First-principles data

AM05 predicts that the (10-10) surface of Y3Ni2AuIn3 (P-62m) (19.5 Å film) (remark: doubtful) has a density of states within about 0.2 eV of the Fermi level of 0.714 states/eV per atom.
r²SCAN+D3(BJ)-ATM gives the (110) surface of Cu2ZrS3 (C2/m) (10.9 Å film) an ionization energy of 5.54 eV.
WC predicts that the Mo-Mn-Cr-Fe compound Mo2Mn2CrFe (C2/m, no. 12) has a density of states within about 0.4 eV of the Fermi level of 1.278 states/eV per atom.
r²SCAN+rVV10 gives the Pd_Cu defect in thallium copper sulfide TlCuS (P4/nmm, no. 129) (1 in 8) a lattice constant a of 3.844 Å, a mean distance from the doped site to its 4 nearest neighbours of 2.554 Å and a change in volume per atom of 0.752 %.
DD-r²SCANH predicts that the barium yttrium molybdenum oxide Ba3Y2MoO9 (P-3m1, no. 164) has a theoretical widest gap near the Fermi level of 3.921 eV and a theoretical gap between filled and empty levels of 3.921 eV.
r²SCAN predicts that La substituting for Nb in Nb3Au (Pm-3n) (8.33% La) has a density of states within about 0.4 eV of the Fermi level of 0.961 states/eV per atom.
B3PW91 gives Rb6TeSF2 (Fm-3m, no. 225) a shear modulus (Hill average) of 11.84 GPa, a Young's modulus (Hill average) of 29.65 GPa, a Poisson's ratio (Hill average) of 0.252, a longitudinal speed of sound in a polycrystal of 3.156 km/s, a transverse speed of sound in a polycrystal of 1.817 km/s and an elastic Debye temperature of 187.5 K.
LDA (VWN) gives the Bi_Ge defect (next to 5 Ge, 2 Ta and 3 W) in tantalum tungsten germanide Ta2WGe6 (C222, no. 21) (1 in 24) a density of states within about 0.4 eV of the Fermi level of 0.366 states/eV per atom.